DFT results

* monoclinic ZrO₂ (P2₁/c), (Mg_Zr–Mg_Zr) defect complex, charge -2, atom: Mg with 7 O at 2.03 to 2.34 Å, part of the defect: HSE06 ΔSCF on r²SCAN geometries (remark: such values missed their lab check, which had only other elements; the frozen core may make Mg's shifts 10 to 20% too large) ΔE_B(Mg 2p) relative to Mg_Zr (q = -2) 0.22 eV
* wurtzite GaN, (Liᵢ–Mg_Ga) defect complex, charge 0, atom: Mg with 4 N at 1.96 to 2.11 Å and 1 Li at 2.30 Å, part of the defect: PBEsol ΔSCF on r²SCAN geometries (remark: such values missed their lab check, which had only other elements; the frozen core may make Mg's shifts 10 to 20% too large) ΔE_B(Mg 2p) relative to Mg_Ga (q = -1) 0.63 eV